intermetallic FeZn6 in Fm-3m, No. 225, no spin | DFT-LDA (remark: doubtful: it includes the strain energy of another functional's geometry) | energy relative to the ferromagnetic start -57.74 meV per Fe atom
intermetallic Fe2Pd12ZnHg in I4/mmm, No. 139, spins alternating (101) planes | SOGGA11 (remark: doubtful: it includes the strain energy of another functional's geometry) | energy relative to the ferromagnetic start 132.9 meV per Fe atom
Fe6BP2 in P-62m, No. 189, no spin | r2SCAN-L (remark: doubtful: it includes the strain energy of another functional's geometry) | energy relative to the ferromagnetic start 307.9 meV per Fe atom
intermetallic Fe2Pd6Au in Fmmm, No. 69, spins alternating (010) planes | r2SCAN meta-GGA (remark: doubtful: it includes the strain energy of another functional's geometry) | energy relative to the ferromagnetic start 39.20 meV per Fe atom
intermetallic Nb3WFe2 in P4/mmm, No. 123, no spin | DFT-LDA (remark: doubtful: it includes the strain energy of another functional's geometry) | energy relative to the ferromagnetic start -90.74 meV per Fe atom
intermetallic Fe2Pt5Zn in I4/mmm, No. 139, spins alternating (100) planes | HSE12 (remark: doubtful: it includes the strain energy of another functional's geometry) | energy relative to the ferromagnetic start 48.89 meV per Fe atom
Fe4SiGe3 in Cm, no spin | WC (remark: doubtful: it includes the strain energy of another functional's geometry) | energy relative to the ferromagnetic start 129.5 meV per Fe atom
iron germanide (FeGe2) in P4/mmm, No. 123, spins alternating (100) planes | WC (remark: doubtful: it includes the strain energy of another functional's geometry) | energy relative to the ferromagnetic start 2.35 meV per Fe atom